Calculated properties

Formula; Space group; Case; Method; Remark; Result; experiment
MgS4Zn3; P-43m, No. 215; -; r2SCAN+D4; -; "lowest Γ-point phonon frequency excluding acoustic modes (imaginary reported as negative) 91.26 cm⁻¹; mean high-frequency relative permittivity 4.970; zero-frequency electronic refractive index (directional average) 2.229; birefringence Δn (n_e − n_o) 0.000"; -
Ag3Au2La4Zn3; Fmm2, No. 42; -; r²SCAN; doubtful: the cell and its end members may not have kept one structure; ΔH_mix relative to La2AuAg3 (Pmm2) and La2AuZn3 (Pmm2) -13.02 meV/atom; -
RhTa2W; Fm-3m, No. 225; -; MS2; -; "density of states within about 0.2 eV of the Fermi energy 0.885 states/eV per atom; mean Fermi velocity ⟨v_F⟩ 3.773 10⁵ m/s"; -
InSe (indium monoselenide); C2/m, No. 12; -; HSE06+D3; -; "unit-cell parameter a 11.53 Å; b-axis length 4.075 Å; unit cell dimension c 5.101 Å; crystal density 5.705 g cm⁻³; mean NN distance 2.664 Å; conventional-cell β 109.6 degrees"; InSe (rhombohedral, R3m): density = 5.59 g/cm³
MnPb2; I4/mcm, No. 140; on the lattice of MnSn2; HSE06; -; "density of states within about 0.4 eV of the Fermi energy 0.445 states/eV per atom; spin polarization near the Fermi level -21.18 %; highest zone-center phonon frequency of the computed cell 222.5 cm⁻¹; largest on-site spin moment 4.290 Bohr magnetons"; -
Al2GaN4Sc; Pm, No. 6; -; PBEsol; -; electron effective mass 0.27 m0; -
Al2Ni4ScTi; P4/mmm, No. 123; -; PET-OMat-S (machine-learned potential); -; "polycrystalline shear modulus in the Voigt-Reuss-Hill approximation 56.77 GPa; aggregate Young's modulus Y (VRH) 150.9 GPa; elastic stiffness c11 241.7 GPa; elastic stiffness c12 78.73 GPa; elastic stiffness c13 122.5 GPa; elastic stiffness c33 191.6 GPa"; -
CsAlF4 (cesium tetrafluoroaluminate); P4/mmm, No. 123; -; r²SCAN; -; lowest Γ-point phonon frequency excluding acoustic modes (imaginary reported as negative) 87.08 cm⁻¹; -
In2TaTi3; P4/mmm, No. 123; -; LDA; -; calculated band-gap energy 0.00 eV; -
K2MgSTe2Zn; Cm, No. 8; on the lattice of K2ZnCdSTe2; HSE06; -; calculated min. direct gap 2.917 eV; -
CaS2 (calcium disulfide); Immm, No. 71; -; MACE-MPA-0 (machine-learned potential); without LO-TO splitting; highest optical phonon frequency at Γ 445 cm⁻¹; -
CdCu2S3SeSn; Cm, No. 8; -; PBEsol; -; bulk modulus 72 GPa; -